crystal & system & method & remark & result \\
\hline
vacuum-separated ZrO2 (010) slab containing 6 cation layers and constructed from the monoclinic structure (space group P21/c) & 2 N substituted for 3 O, 1× per 27 Å² surface cell on each side & r2SCAN+rVV10 & not checked against measurements & mean cation q_Bader (cation layer 1 from the surface, two-face average) 2.49 e; mean cation q_Bader (cation layer 2 from the surface, two-face average) 2.54 e; mean cation q_Bader (cation layer 3 from the surface, two-face average) 2.67 e \\
vacuum-separated Hf0.5Zr0.5O2 (111) slab containing 10 cation layers and constructed from the monoclinic structure (space group P21/c) & alternating Hf/Zr atomic layers, clean surfaces & r2SCAN+rVV10 & not checked against measurements & average cation Bader charge in cation layer 1 (counted from the surface with the higher vacuum level) 2.62 e; average cation Bader charge in cation layer 2 (counted from the surface with the higher vacuum level) 2.66 e; average cation Bader charge in cation layer 3 (counted from the surface with the higher vacuum level) 2.66 e; average cation Bader charge in cation layer 4 (counted from the surface with the higher vacuum level) 2.66 e; average cation Bader charge in cation layer 5 (counted from the surface with the higher vacuum level) 2.66 e; average cation Bader charge in cation layer 6 (counted from the surface with the higher vacuum level) 2.66 e \\
vacuum-separated HfO2 (111) slab containing 5 cation layers and constructed from the monoclinic structure (space group P21/c) & H2O uptake: 4 per 49 Å² per face & r2SCAN+rVV10 & not checked against measurements & mean cation q_Bader (cation layer 1 from the surface, two-face average) 2.66 e; mean cation q_Bader (cation layer 2 from the surface, two-face average) 2.65 e; mean cation q_Bader (cation layer 3 from the surface, two-face average) 2.65 e \\